Simulation summary

compound & symmetry & case & method & remark & workfunction [eV] \\
\hline
Zr3TaTe8 & R-3m, no. 166 & two-dimensional structure, 1-layer-thick film & rVV10 & doubtful & 4.78 \\
Co2Ni3 & I4/mmm & (110) surface, 6.9 Å film & r²SCAN & - & 4.70 \\
Ti3SiC & - & film, in (001) orientation,, approximately 12 Å thick, indexed in the ordered unit cell, with Nb on the outermost Ti sites & r²SCAN & - & 4.01 \\
(010)-oriented Mg2La3Pt2AuIn surface & Amm2, no. 38 & film 6.6 angstroms in thickness & HISS & - & 2.81 \\
MgScPt & - & film, in (001) orientation,, approximately 8 Å thick, indexed in the ordered unit cell, with Ti on the outermost Sc sites & r²SCAN & - & 3.99 \\
(11-20)-oriented Sb4Te3 surface & R-3m, no. 166 & film 10.8 angstroms in thickness & PBEsol & - & 4.47 \\
Hf2Se (dihafnium selenide) & P63/mmc, no. 194 & (10-10)-oriented surface, film 11.8 angstroms in thickness & r2SCAN+SOC & - & 4.03 \\
CdO & Fm-3m & (001) surface, 21.2 Å film & PBEsol & doubtful & 4.96 \\